According to RPBE//rev-vdW-DF2, CH3CNC(CH)CH2 adsorbed on Al/Cu-terminated θ-CuAl2(101) (remark: the same calculation in rev-vdW-DF2 missed its lab check) has a formation energy (against CH4(g), NH3(g) and H2(g)) of 8.09 eV.
At the DD-r2SCAN level, a substitutional C impurity at the O site in hexagonal La2O3 [P-3m1] (net spin 1 μB at charge +1 and 2 μB at charge 0, in a metastable form at charge 0) (remark: one charge is never the lowest (negative U); the host also self-traps holes; such values missed their lab check) shows a vertical emission energy if radiative (hole capture at charge 0) of 3.67 eV.
According to hybrid DFT (HSE06), a substitutional N impurity at the O site paired with a substitutional N impurity at the O site in rutile GeO2 [P42/mnm] (charge +1, spin 1/2, about C1 symmetry, nucleus: Ge with 4 O at 1.78 to 1.91 Å and 2 N at 1.92 Å, 1.92 Å from the atom with the most spin) (remark: this charge is never the stable one; the isotropic part lacks core polarization) has an isotropic ⁷³Ge hyperfine coupling a of 15.7 MHz and an axial ⁷³Ge hyperfine coupling b (A∥ = a + 2b) of -0.68 MHz.
According to ωB97X-D3(BJ), an intermediate of the gas-phase silylation Ir(acac)(cod) + SiH2Cl2 → Ir(SiHCl2)(cod) + Hacac (singlet, whose only reacting bonds are the old Ir-O and the new Ir-Si; Hacac: acetylacetone (enol), acac: acetylacetonate, cod: 1,5-cyclooctadiene) has an entropy at 298 K and 1 bar relative to the separated reactants of -178.8 J/(mol K), a Ir-H distance (additional bond between the two reactants) of 1.57 Å, a Ir-H Mayer bond order (additional bond between the two reactants) of 0.85 and a total Hirshfeld charge on the first reactant's atoms of 0.21 e.
At the r2SCAN+rVV10 level, a surface Si atom (bonded to 3 Si, and to Cl of the adsorbate; 0.3 Å above the adsorbate-free surface's top heavy atom) beside reacted BCl3 (split into BCl2 (on Si) and Cl (on Si)) on clean Si(111) 2×2, adatom/rest-atom reconstructed (coverage 0.65 per nm²) (remark: the real surface's full reconstruction is left out; other products may be lower) shows a shortest bond length Si-Si of 2.48 Å, a longest bond length Si-Si of 2.51 Å and a bond length Si-Cl (to the adsorbate) of 2.07 Å.
At the PBEsol on r2SCAN geometries level, cobalt on the tantalum sublattice at the γ_us configuration for (110) slip by 1/2[1-11] in Ta [Im-3m] (remark: not checked against measurements; this method finds another magnetic state) shows a segregation energy (on the site nearest the fault plane, negative if bound) of -0.014 eV.
At the PBE0-D3(BJ) on r2SCAN+rVV10 geometries level, the reaction Si-O + CH3OH → Si-OCH3 + H-O of one molecule with one Si-O bond in amorphous SiOCN with 11% H (modelled as Si40O40N18C10H14) (at one 1.6 Å bond picked as typical, with the attacked Si bonded to 3 O and 1 C, and the leaving O to 2 Si at an angle of 120° to the bond) (remark: the glass is a bond-switching model; the attacked bond doesn't fully break; a higher saddle may lie on the way) shows a computed gap of the cell at Γ (at the transition state) of 6.34 eV.
According to DFT (r2SCAN), a Si dangling bond (backed by two O and one Si) with As in place of the Si near the interface of SiO2 on Si(001) (model 2) (0.9 Å into the amorphous SiO2 from interface 1) (remark: one site in one model; shallow levels aren't counted) has a stable charge across the gap of Si of 0.00 e.
According to DFT (r2SCAN), N_C at the C core of the 30° Shockley partial dislocation in SiC [F-43m] (Burgers vector 1/6⟨112⟩, line along ⟨110⟩, glide plane (111), core structure: glide set, with its core atoms paired along the line, one defect per 12.3 Å of line) (remark: this method missed its lab check in Si) has a binding energy to the dislocation (positive if they attract, Fermi level 0.49 eV above the valence band) of 0.86 eV and a binding energy to the dislocation (positive if they attract, Fermi level 1.72 eV above the valence band) of 2.41 eV.
According to rev-vdW-DF2 with HSE06 band edges, an Ag interstitial in alpha-TeO2 [P41212] (with the pure elements as reservoirs) (remark: a lower state may be missing; not checked against measurements) has a formation energy with Fermi level in mid gap of 2.06 eV and a most stable charge with Fermi level in mid gap of 1 e.
At the DFT (r2SCAN) level, a Ga atom (with a share of the trapped electrons; neighbours O at 1.85, 1.86 and 1.90 Å; nearest metal In at 2.60 Å; 3.16 Å from the defect) at interstitial H (charge -1; as a hydroxyl; nearest metals Ga at 2.6 Å, In at 2.7 Å, Ga at 2.8 Å, Ga at 2.9 Å and Ga at 3.2 Å) in amorphous ternary oxide containing indium and gallium in a mole ratio of 1 to 5 (remark: not checked against measurements; a learned potential made the glass; metals trap two of the electrons, and in HSE06 such forms are almost never as stable as charge +1; includes a lasting rearrangement of the glass; without the cell's charged background, about 0.2 eV higher per unit of positive charge; with the core hole its sign may differ) shows an initial-state Ga 1s binding-energy shift (relative to its element's mean in the defect-free film) of -0.40 eV and an initial-state Ga 1s binding-energy shift (relative to the same atom without the defect) of -0.17 eV.
According to CCSD(T)//ωB97X-D3(BJ), the gas-phase dissociation Ga(SiMe3)Cl2 → Ga(SiMe3)Cl + Cl (remark: not checked against measurements) has a bond dissociation energy at 0 K of 4.35 eV.
According to r2SCAN with semicore states, an O atom (bonded to 2 In and 2 Ga at 1.93 to 2.47 Å) in amorphous In-Ga-Zn-O (In:Ga:Zn = 3:2:1) (defect-free, quenched sample 7) (remark: such values missed their lab check; a learned potential made the glass) has a quadrupole coupling C_Q of ¹⁷O of -2.54 MHz.
According to PBE0-D3(BJ)/SMD//B3LYP-D4, the aqueous In(OH)F(H2O)-OIn(OH)2(H2O) + HF + H3O⁺ reaction (In–O cleavage, In2O3 cluster model) (3 further explicit waters, etchant at 1 mol/L, its parts already together, a path on which the metal first binds the new group) (remark: this method missed its lab check; includes the metal's uptake of water; the metal may hold too few waters; forms with a further bridge, which can be much lower, were left out) has a Gibbs energy of the reactant complex relative to the separated reactants (25 °C) of -114.5 kJ/mol and a Gibbs energy of the first transition state relative to the separated reactants (In-F forms, 25 °C) of -90.5 kJ/mol.
According to transition-state theory on HSE06-D3(BJ)//r2SCAN+rVV10, the reaction ZrCl4 → ZrCl3* + Cl* (dissociative adsorption) on bare siloxane-terminated α-quartz SiO2(0001) (1.44 nm² cell) (remark: r2SCAN+rVV10 missed its lab check on barriers; may be largely strain) has a log10 of the rate constant of crossing the barrier in s⁻¹ (from the adsorbed state, 300 °C) of -22.3 and a log10 of the rate constant of crossing the barrier in s⁻¹ (from the adsorbed state, 400 °C) of -17.2.
At the HISS level, a S vacancy in cubic ZnS (net spin 1 μB at charge +1 and 0 μB at charge 0) (remark: one charge is never the lowest (negative U); such values missed their lab check) shows a vertical emission energy if radiative (electron capture at charge +1) of 0.94 eV, a vertical photoionization energy (electron release from charge 0) of 3.67 eV, a vertical emission energy if radiative (hole capture at charge 0) of 0.25 eV and a vertical photoionization energy (hole release from charge +1) of 2.99 eV.
According to DFT (r2SCAN), Te dopant on the Ge lattice site at the Shockley partial with 90° between its line and Burgers vector in Ge [Fd-3m] (Burgers vector 1/6⟨112⟩, line along ⟨110⟩, glide plane (111), core structure: glide set, with the double-period reconstruction, one defect per 16.1 Å of line) (remark: this method missed its lab check in Si) has a binding energy to the dislocation (positive if they attract, Fermi level 0.02 eV above the valence band) of 0.64 eV and a binding energy to the dislocation (positive if they attract, Fermi level 0.24 eV above the valence band) of 0.89 eV.
At the ωB97M-V/C-PCM//B3LYP-D4 level, the aqueous cleavage of the Si-C bond of Si(OH)3-CH3 (a cluster model of a low-k organosilicate) by water (no further explicit waters, etchant at 1 mol/L, an alternative to the lowest path found, dissociative path) (remark: this method missed its lab check) shows a Gibbs energy barrier at 25 °C (largest rise from the reactants or any minimum reached first) of 236.5 kJ/mol.
At the harmonic transition-state theory on RPBE//rev-vdW-DF2 level, *CF3 → *CF2 + *F over Rh(100) shows a log10 of the forward rate constant in s⁻¹ (200 °C) of 8.7, a log10 of the forward rate constant in s⁻¹ (300 °C) of 9.5, a log10 of the forward rate constant in s⁻¹ (400 °C) of 10.0 and a log10 of the backward rate constant in s⁻¹ (300 °C, per site at unit coverages) of 5.8.
According to DFT (r2SCAN), the antipolar Pbca phase of HfO2 with Y and P substituted on 6.25% and 6.25% of the cation sites, respectively (stress-free, one quasi-random Hf28Y2P2O64 cell) (remark: not checked against measurements) has an energy relative to the polar Pca21 phase of 15.5 meV per formula unit.
At the r2SCAN ΔSCF on r2SCAN+rVV10 geometries level, an N atom (bonded to 2 C and Hf; one of 2 alike) of intact adsorbed Hf(NEtMe)4 on Mo(110) surface with a 1/2 ML (2×1) oxygen overlayer in threefold sites (coverage 0.55 per nm²) (remark: its lab check passed, but had no case like this; at best metastable, as a reacted form is lower) shows a core-level N 1s binding energy (from the Fermi level, calibrated to one measured line) of 397.32 eV.
According to r2SCAN-D4//ωB97X-D3(BJ), the gas-phase dissociative ionization e⁻ + Ti(NMe2)3(SMe) → Ti(NMe2)3 + SMe⁺ (rearranged) + 2 e⁻ (remark: not checked against measurements) has a thermochemical threshold energy at 0 K of 11.45 eV.
At the rev-vdW-DF2 level, the surface reaction Si2Cl6* → SiCl2SiCl3* + Cl* over ZrSi2(021), Si-terminated, axes c < a < b (remark: not checked against measurements; an adsorbed state has a lower form, perhaps behind a barrier) shows a reaction energy (each species adsorbed separately) of -1.69 eV.
At the LAK on r2SCAN geometries level, a Zn atom (bonded to 5 O; to 4 O without the defect; 3.19 Å from the defect) at interstitial H (charge -1; as a hydroxyl; nearest metals Ga at 2.5 Å, Zn at 2.6 Å, Zn at 2.8 Å, Zn at 2.8 Å and Ga at 3.1 Å) in amorphous Ga-Zn oxide (Ga:Zn = 1:1) (remark: such values missed their lab check; a learned potential made the glass; metals trap two of the electrons; includes a lasting rearrangement of the glass) shows a quadrupole coupling C_Q of ⁶⁷Zn of 24.4 MHz.